Calculated properties

polar orthorhombic hafnia (Pca2_1, no. 29), Hf-site W, charge -3, spin 1/2, about C1 symmetry, nucleus: O with 1 W at 2.03 Å and 3 Hf at 2.04 to 2.86 Å, 2.03 Å from the atom with the most spin | DD-PBE0 on HSE06 geometries (remark: the electron may be partly the host's own; the sign means little, as η is near 1) | quadrupolar coupling constant χ of oxygen-17: -2.76 MHz
reaction Hf(CH3O)(MeCp)2N* + H* → Hf(MeCp)2N* + CH3OH* on Hf/N-terminated HfN(100) | harmonic transition-state theory on RPBE//rev-vdW-DF2 (remark: a much lower path may exist) | log₁₀(k_1/s⁻¹), forward step, per site with θ = 1 for each adsorbed reactant, T = 200 °C: -21.5 | log₁₀(k_1/s⁻¹), forward step, per site with θ = 1 for each adsorbed reactant, T = 300 °C: -15.5 | log₁₀(k_1/s⁻¹), forward step, per site with θ = 1 for each adsorbed reactant, T = 400 °C: -11.3
BP (boron phosphide) (F-43m, no. 216), under [111] uniaxial tensile stress | DFT-r2SCAN | initial modulus of elasticity: 428 GPa
the reaction Ru(PhEt)(chd)* → Ru(chd)* + PhEt* on Ru(0001) precovered with 3.8 NH per nm², 1.59 nm² cell, PhEt: ethylbenzene, chd: 1,3-cyclohexadiene | rev-vdW-DF2 (remark: this method missed its lab check on clean surfaces' barriers; the clean surface's value is doubtful) | TS energy shift, covered minus clean surface, gas-referenced: 0.35 eV